| Compound | Space group | System | Functional | Result | measured |
|---|---|---|---|---|---|
| Al$_2$Ca$_2$O$_5$ | Fmmm | Zn$_{\mathrm{Al}}$ center (4-fold site), 1 out of 8 | HSE06 | theoretical largest eigenvalue gap in the neighborhood of the Fermi level 5.012 eV; theoretical ε(lowest unoccupied) − ε(highest occupied) 0.000 eV | - |
| Mo$_2$RuV$_3$ | Cmmm | - | PET-MAD-S 1.6 (machine-learned potential) | modulus of rigidity (Hill average) 87.52 GPa; VRH-averaged elastic modulus E 225.5 GPa; Poisson's ratio from the Hill-averaged bulk and shear moduli 0.288; isotropic aggregate V$_P$ 5.768 km/s; transverse acoustic velocity v$_T$ in polycrystalline form 3.146 km/s; Debye temperature Θ$_D$ from the average sound velocity 433.9 K | - |
| BiIrTh | - | (110)-oriented film, approximately 7 Å thick, with Sc on the outermost Th sites | PBEsol | mean density of states in a window of roughly ±0.2 eV centred on E$_F$ 0.938 states/eV per atom | - |
| AlPt$_2$ | Fm-3m | Cu$_{\mathrm{Pt}}$ center, 1 out of 16 | PBEsol | ΔE$_{sub}$ 1.0 eV | - |
| high-pressure clinoenstatite (MgO$_3$Si) | C2/c | Fe$_{\mathrm{Si}}$ center, doped with 12.5% iron | PBEsol0 | theoretical largest eigenvalue gap in the neighborhood of the Fermi level 2.987 eV; theoretical ε(lowest unoccupied) − ε(highest occupied) 2.987 eV; net μ$_{spin}$ per cell 4 μ_B; largest atomic spin magnetic moment 3.408 μ_B | undoped MgO3Si (enstatite, Pbca): band gap = 8.8 eV (300 K, normal-incidence specular reflectance) |
| Ga$_6$Ni$_4$Y | P-6m2 | neutral v$_{\mathrm{Ga}}$ center (12-fold site), cell size N$_{atoms}$ = 33 | BEEF-vdW | mean density of states in a window of roughly ±0.4 eV centred on E$_F$ 0.449 states/eV per atom | - |
| (11-20)-oriented CaINSr surface | R-3m | 7.7 Å thick | r²SCAN | conduction band minimum below the vacuum level 1.9 eV | - |
| Sc2Bi3SbTe9 | P1 | neutral Te vacancy (site 6 of 9), 30-atom cell, from the pure elements | r2SCAN+D3(BJ)-ATM | E$_{form}$ 2.1 eV | - |